Calculated properties

With r2SCAN+rVV10 shifted to the HSE06 gap, we obtain for C14H14CdN4S2 (P21/c) a refractive index in the long-wavelength limit of 1.80, an ion-clamped dielectric constant of 3.23, a real part of the complex refractive index at 589 nm of 1.85, a birefringence in the long-wavelength limit of 0.291, a refractive-index anisotropy at 589 nm of 0.321 and an Abbe number (νd) of 23.
With HSE06, we obtain for triclinic HfCsPS₅ (P-1) a calculated smallest direct band-gap energy Eg,dir of 3.11 eV, a calculated band gap with SOC of 2.98 eV and a calculated SOC-corrected minimum direct gap of 3.11 eV.
Calculations on hexagonal copper tantalum oxide Cu₃Ta₇O₁₉ (P6₃/m) with r²SCAN yield a crystallographic density Dx of 8.61 g cm⁻³.
With r²SCAN, we obtain for tetragonal strontium palladium arsenide SrPd₉As₂ (I4₁/amd) a mean Bader charge on strontium atoms of 1.47 e, a mean Bader charge on palladium atoms of -0.19 e and a mean Bader charge on arsenic atoms of 0.13 e.
With r2SCAN+rVV10, we obtain for Rb3Ge2I7 (I4/mmm) a principal component of the electric field gradient at the germanium site of 0.082 ×10²¹ V/m², a (Vxx − Vyy)/Vzz at the Ge site of 0.00, an absolute value of eQV_zz/h at the germanium nucleus of 0.387 MHz and a highest zero-field quadrupole resonance frequency of the Ge nuclei of 0.064 MHz.
With r²SCAN, we obtain for orthorhombic barium manganese sulfide BaMnS₃ (Pnma) a ⟨V_Bader⟩(Ba) of 26.2 Å^3, a ⟨V_Bader⟩(Mn) of 8.9 Å^3 and a ⟨V_Bader⟩(S) of 25.9 Å^3.
Calculations on CsCl4F (C2/m) with r2SCAN+rVV10 yield an effective mass of electrons in the [101] direction of 0.22 m_e and an electron effective mass along [010] of 28 m_e.
With r²SCAN, we obtain for tetragonal Sc-Mg-Ag compound Sc₂Mg₂Ag (I4/mmm) an imaginary part of the interband dielectric function at 0.5 eV of 44, an imaginary part of the interband dielectric function at 0.75 eV of 47, an imaginary part of the interband dielectric function at 1 eV of 36, an imaginary part of the interband dielectric function at 1.25 eV of 28, an imaginary part of the interband dielectric function at 1.5 eV of 21 and an imaginary part of the interband dielectric function at 2 eV of 13.
With r²SCAN, we obtain for orthorhombic Yb-Ni-Ga compound YbNiGa₂ (Cmcm) a plasma energy of 4.05 eV, a √⟨v_F²⟩ of 3.51 ×10⁵ m/s, a ρλ of 11.2 ×10⁻¹⁶ Ω m², an ωp,min of 3.47 eV, a largest intraband plasma frequency of 4.44 eV and a ρλ along the most favorable axis of 9.34 ×10⁻¹⁶ Ω m².
Calculations on monoclinic potassium manganese uranium sulfide K₂Mn₂US₆ (C2/m) with HSE06 yield a calculated smallest direct band-gap energy Eg,dir of 0.09 eV.
With r²SCAN, we obtain for triclinic Ru-Rh-Pt compound Ru₄Rh₇Pt (P-1) a calculated band gap of 0.00 eV.
With HSE06, we obtain for Ba3CaSb2O6 (P-3m1) a calculated band gap with SOC of 0.00 eV.